Computed values

At the rev-vdW-DF2 level, AlHF2 surface species on a Ni2Al3(10-11) slab with aluminum termination (remark: this method missed its lab check on binding energies) shows a harmonic-oscillator adsorption free energy at 10 Pa, 200 °C of -1.02 eV, a harmonic-oscillator adsorption free energy at 10 Pa, 300 °C of -0.76 eV and a harmonic-oscillator adsorption free energy at 10 Pa, 400 °C of -0.50 eV.
According to optB88-vdW//rev-vdW-DF2, adsorbed PH3 on Al/Ru-terminated RuAl(110) (remark: the same calculation in rev-vdW-DF2 missed its lab check on binding energies; some starts fell apart, so it may be short-lived) has a harmonic-oscillator adsorption free energy at 10 Pa, 200 °C of -0.53 eV, a harmonic-oscillator adsorption free energy at 10 Pa, 300 °C of -0.31 eV and a harmonic-oscillator adsorption free energy at 10 Pa, 400 °C of -0.09 eV.
According to RPBE//rev-vdW-DF2, atomic Cl adsorbed on Al/Cu-terminated θ-CuAl2(101) (remark: the same calculation in rev-vdW-DF2 missed its lab check on binding energies) has a harmonic-oscillator adsorption free energy at 10 Pa, 200 °C of -2.45 eV, a harmonic-oscillator adsorption free energy at 10 Pa, 300 °C of -2.25 eV and a harmonic-oscillator adsorption free energy at 10 Pa, 400 °C of -2.05 eV.